DFT results

Task: estimate the PBE result for InAlGaN3 (space group Cm).
Answer: mean distance from Al to its 4 nearest neighbours 1.926 Å and mean distance from Ga to its 4 nearest neighbours 1.988 Å